Simulation summary

When oxygen-vacancy–nitrogen complex near the interface of an amorphous Al2O3 film on amorphous InGaZnO4 (in the amorphous InGaZnO4, 1.5 Å away from interface 1) is calculated with HSE06 hybrid DFT (remark: one site in one model; the glass itself may hold the carrier; this method missed its lab check), the +2/+1 trap level above the valence band edge of amorphous InGaZnO4 is 1.88 eV.

When N in place of O with additional H near the interface of amorphous SiO2 atop amorphous InGaZnO4 in model 2 (in the amorphous InGaZnO4, 1.5 Å away from interface 1) is calculated with TASK (remark: one site in one model; a metastable level in HSE06; the glass itself may hold the carrier; the passivant doesn't stay bonded at the defect; a nearby site is lower; a lower state of another sort isn't counted; includes a wider rearrangement of the stack; an unsure charge correction; its depth differs with its charge; the same calculation in HSE06 missed its lab check), the +4/+3 trap level above the valence band edge of amorphous InGaZnO4 is 0.69 eV.